At the HSE06 (relaxed in HSE06) + transition-state theory with r²SCAN prefactors level, oxygen vacancy in amorphous indium–gallium–zinc oxide (In:Ga:Zn atomic ratio 10:1:1) (remark: a learned potential made the glass; not checked against measurements) shows a SD over samples of the activation energy for defect diffusion (charge +2, 100–400 °C) of 0.25 eV.
At the transition-state theory with Eckart tunneling on PW6B95-D3(BJ)//ωB97X-D3(BJ) level, the gas-phase abstraction Ni(dmap)2 + CH3 → Ni(CH3N(CH3)CH2CH(CH2)O)(dmap) + CH4 (dmap: 1-dimethylamino-2-propoxide) (remark: not checked against measurements) shows a log₁₀[k∞(100 °C)/(cm³ molec⁻¹ s⁻¹)] of -18.4, a log₁₀[k∞(200 °C)/(cm³ molec⁻¹ s⁻¹)] of -17.5, a log₁₀[k∞(300 °C)/(cm³ molec⁻¹ s⁻¹)] of -16.8 and a log₁₀[k∞(400 °C)/(cm³ molec⁻¹ s⁻¹)] of -16.2.
At the HSE06 hybrid DFT level, an O vacancy with extra Cl near the Si(001)/SiO2 interface, model 2 (located in Si, interface 1 at a distance of 0.8 Å) (remark: one site in one model; shallow levels aren't counted; the passivant doesn't stay bonded at the defect) shows a most stable defect charge state with the Fermi energy at the top of the silicon valence band of 1 e and a thermodynamically stable charge state for EF at the Si CBM of -1 e.
According to ωB97X-D3(BJ), the gas-phase protolysis Sc(Me-amd)Cp2 + HCl → ScCp2Cl + HMe-amd (HMe-amd: N,N'-dimethylacetamidine, Me-amd: N,N'-dimethylacetamidinate) has a singlet TS entropy with respect to the isolated reactants (step 1 of 2, 298 K, 1 bar) of -173.3 J/(mol K) and a ΔZPE‡ relative to separated reactants (singlet path, step 1 of 2) of 5.4 kJ/mol.